First-principles data

interstitial H in a non-crystalline In-Sn-Zn mixed oxide (In:Sn:Zn = 3:1:2 by moles of metal), sample #6, 145 atoms; HISS + transition-state theory with r2SCAN prefactors (remark: a learned potential made the glass; the activation energy is too high, to judge by measurements on In-Ga-Zn oxides); log10 of the defect diffusivity in cm²/s, charge +1, 100 °C: -17.2; log10 of the defect diffusivity in cm²/s, charge +1, 200 °C: -13.7; log10 of the defect diffusivity in cm²/s, charge +1, 300 °C: -11.5; log10 of the defect diffusivity in cm²/s, charge +1, 400 °C: -9.9
interstitial H in amorphous In-Ga-Zn oxide (In:Ga:Zn = 1:2:1), 171-atom sample no. 1; HSE06 + transition-state theory with r2SCAN prefactors (remark: a learned potential made the glass; the activation energy is too high, to judge by measurements); log10 of the defect diffusivity in cm²/s, charge +1, 100 °C: -18.6; log10 of the defect diffusivity in cm²/s, charge +1, 200 °C: -14.9